DFT results

crystal, symmetry, system, theory, calculated bandgap energy [eV]
LaPdIn2, -, "(001) surface slab, around 11 angstroms thick, outermost indium swapped out for cadmium", DFT-r2SCAN, 0.00
RhAl2, P-62m, "(10-10) surface, 12.3 Å film", DFT-HSE06, 0.00
tetragonal BaO2, I4/mmm, -, DFT-HSE06, 3.72
Y2Rh3Si, P63/mmc, "(10-10) facet, t_film = 9.5 Å", r2SCAN+SOC, 0.00